Task: estimate the CCSD(T)//PBE0-D3(BJ) result for the gas-phase reaction VMe4 + NH3 → VMe3(NH2) + CH4 (remark: not checked against measurements).
Answer: ΔrH(298 K) -117.0 kJ mol⁻¹

Task: estimate the PBE0-D3(BJ)//ωB97X-D3(BJ) result for the insertion PtCl2(CO)2(g) + SiF2(g) → Pt(SiClF2)Cl(CO)2(g) (remark: the same calculation in ωB97M-V missed its lab check on transition metals' reaction enthalpies).
Answer: reaction enthalpy ΔHr (298 K) -271.9 kJ mol⁻¹

Task: estimate the ωB97M-V//PBE0-D3(BJ) result for the gas-phase reaction Al(N(CH3)2)2(CH3O) → Al(N(CH3)2)(CH3O) + N(CH3)2 (remark: not checked against measurements).
Answer: heat of reaction, ΔH, at 298 K 388.2 kJ mol⁻¹

Task: estimate the r2SCAN-D4//PBE0-D3(BJ) result for the gas-phase reaction SiH3(iPr) → SiH2 + C3H8.
Answer: ΔrH(298 K) 235.5 kJ mol⁻¹